Computed values

Compound  Symmetry  Functional  Reflectance at 450 nm [%]  Reflectance at 550 nm [%]  Reflectance at 633 nm [%]  Reflectance at 650 nm [%]
hexagonal Sc2Ni3Ge  P63/mmc  r2SCAN meta-GGA  54  56  56  57
tetragonal BaZnAlSi2  I-4m2  r2SCAN meta-GGA  56  55  54  53
cubic ScGe3  Pm-3m  r2SCAN meta-GGA  72  73  77  76
Ni2In2Ga  Immm  r2SCAN meta-GGA  47  50  53  54
tetragonal Ca2Pt4AgSi3  P-4m2  r2SCAN meta-GGA  43  60  60  61
tetragonal YBiTe  I4/mmm  r2SCAN+rVV10  39  40  31  31
orthorhombic YCo2SiC  Cmcm  r2SCAN meta-GGA  48  50  54  54
hexagonal HfNbCAs  P63mc  r2SCAN meta-GGA  42  46  51  53
hexagonal Sc4MgC2S  P-6m2  r2SCAN meta-GGA  37  40  38  38
Sr2Ni6B  Fm-3m  r2SCAN meta-GGA  51  49  42  40
cubic La12Ru6Bi  Im-3  r2SCAN meta-GGA  55  54  57  58
tetragonal CaAc2Si2  P4/mbm  r2SCAN meta-GGA  44  49  52  52
orthorhombic MgZrCu3  Cmcm  r2SCAN meta-GGA  64  63  68  69
tetragonal YNi4As2  P42/mnm  r2SCAN meta-GGA  43  47  53  53
tetragonal Sc4RhPt3  P4/mmm  r2SCAN meta-GGA  23  50  65  65
orthorhombic TaNiAs2  Pnma  r2SCAN meta-GGA  45  46  49  50